RPBE//rev-vdW-DF2 gives the reaction CHCHCCCHCHCCH* → CHCCHCHCC* + C2H2* on Rh(100) (remark: not checked against measurements) a reaction energy with each species adsorbed separately of -0.35 eV.
rev-vdW-DF2//r2SCAN+rVV10 gives the ligand transfer F* + TiCl4 → Cl* + TiFCl3, which hands Cl to a top Ca atom (originally bonded to 7 F) on CaF2(111) (A = 1.52 nm² per surface cell) (remark: not checked against measurements) an E_ads before reaction (negative = bound) of -0.84 eV, a reaction energy from the separated reactants to the separated products of -0.32 eV, a ΔE from separated reactants to adsorbed products, prior to desorption of -1.13 eV and a product desorption energy of 0.81 eV.
r2SCAN with a full core hole predicts that an O atom (of a hydroxyl; neighbours Ga at 1.90 Å (which has 4 O), Ga at 2.06 Å (5 O); H at 0.977 Å; 0.98 Å from the defect) at interstitial H (charge +1; as a hydroxyl; nearest metals Ga at 2.4 Å, Ga at 2.6 Å, Ga at 2.9 Å, Ga at 2.9 Å and In at 3.1 Å) in non-crystalline In-Ga oxide of metal composition In:Ga = 1:5 (remark: such values missed their lab check; a learned potential made the glass; includes a lasting rearrangement of the glass) has a ΔE_onset (O K-edge XAS, relative to the same atom without the defect) of 2.16 eV and an O K-edge XAS centroid shift vs. the same atom in the defect-free structure of 1.23 eV.
binary-encounter-Bethe (BEB) theory on G0W0 levels//ωB97X-D3(BJ) gives gaseous ZnH(NMe2) (name: (dimethylamido)hydridozinc) (remark: not checked against measurements) a total ionization cross section at an incident electron energy of 50 eV of 11.1 Å², a total ionization cross section at an incident electron energy of 70 eV of 11.9 Å², a total ionization cross section at an incident electron energy of 100 eV of 11.8 Å², a total ionization cross section at an incident electron energy of 200 eV of 9.84 Å², a total ionization cross section at an incident electron energy of 500 eV of 6.19 Å² and a total ionization cross section at an incident electron energy of 1000 eV of 3.91 Å².
r2SCAN+rVV10 gives the band of the antisymmetric N-H stretch of NH2 bonded to Si (the lower in wavenumber of 2 such; one mode per cell) at the reacting site after the step N-H* + SiMe3(NMe2) → N-SiMe3* + HNMe2 on amorphous Si3N4 surface terminated with 4.3 NH2 and 4.3 NH groups per nm² (A_cell = 1.2 nm²) (remark: such values missed their lab check in r2SCAN+rVV10; one small patch, and a learned potential made the glass; the product may have lower forms) a harmonic wavenumber of 3551 1/cm, a ν_anh (Morse estimate) of 3393 1/cm and a harmonic freq. (deuterated, H → D) of 2614 1/cm.
HISS gives Si on Hf's site near the interface of monoclinic HfO2(001) on amorphous SiO2 (m-HfO2, 1.3 Å from interface 1, 7×O coordination) (remark: one site in one model; involves a charge at which the stack's own anions bond to each other; the same calculation in HSE06 missed its lab check) an effective correlation energy U (negative for negative-U behavior), charge state +1 of -0.65 eV.
RPBE gives F diffusion along the coincidence interface of Rh(111) with TiN(001) (commensurate 16:11 interface supercell, rotated 4.3°, TiN strained 2.4%/-0.8%) (remark: the same calculation in r2SCAN missed its lab check; an idealized interface) an Arrhenius activation energy for diffusion along [-101], including any point-defect formation term of 2.11 eV, an Arrhenius activation energy for diffusion along [1-21], including any point-defect formation term of 2.11 eV, an activation energy in the easiest direction minus the bulk value of -0.22 eV and an activation enthalpy of s·δ·D_gb relative to volume diffusion, lowest-energy direction of -2.64 eV.
DFT (r2SCAN) gives the 24 In atoms in amorphous In-Ga oxide (In:Ga = 1:2) (defect-free, quenched sample 5) (remark: such values missed their lab check, which had only other elements; a learned potential made the glass) an average absolute nuclear quadrupole coupling constant C_Q of ¹¹⁵In across all sites of 223 MHz, a mean indium-115 quadrupolar coupling magnitude C_Q for the 15 atoms with 5 oxygen nearest neighbours of 221 MHz and a mean indium-115 quadrupolar coupling magnitude C_Q for the 9 atoms with 6 oxygen nearest neighbours of 226 MHz.